We ran PBEsol on Ti3WSi8 (Amm2) and found that its formation enthalpy is -0.37 eV atom⁻¹.